DFT results

With r2SCAN meta-GGA, we obtain for CaCdF6Hg in P4_2nm, no. 102 a formation enthalpy of -2.72 eV/atom.

With r2SCAN+rVV10, we obtain for Rb4Re6S13 in C2/c, no. 15 a formation enthalpy of -0.90 eV/atom.